Simulation summary

Formula, Case, Method, Remark, Energy change on moving the solute from a substitutional site in bulk Ir to the most stable segregation site [eV]
ruthenium at the Σ3 (111)[1-10] symmetric tilt grain boundary in fcc iridium, one impurity atom per 0.77 nm², DFT (r2SCAN), this method missed its lab check, -0.04